Calculated properties

Within PBEsol on r²SCAN geometries, interstitial B (1.2 Å outside the electrode's outer plane; nearest its centre are B at 0.0 Å, O at 1.4 Å and O at 1.4 Å) in a stack of monoclinic ZrO2(010) between TiN(001) electrodes with 5.5 more O per nm² (remark: atoms' shifts narrowly missed their lab check; one small model of the interface; includes a wider rearrangement of the stack) is found to have a defect-induced Ti 2p core-level binding energy shift (initial-state approximation, single atom at 2.9 Å from the defect centre, higher-valued of 2 groups there) of -0.17 eV, a defect-induced O 1s core-level binding-energy shift without final-state effects, for an individual atom 2.9 Å from the defect centre of -0.06 eV, a defect-induced O 1s core-level binding-energy shift without final-state effects, for an individual atom 3.0 Å from the defect centre of 0.05 eV, a defect-induced N 1s core-level binding-energy shift without final-state effects, for an individual atom 3.0 Å from the defect centre of 0.12 eV, a defect-induced Zr 3d core-level binding-energy shift without final-state effects, for an individual atom 3.1 Å from the defect centre of 0.29 eV and a defect-induced Zr 3d core-level binding-energy shift without final-state effects, for an individual atom 3.3 Å from the defect centre of 0.34 eV.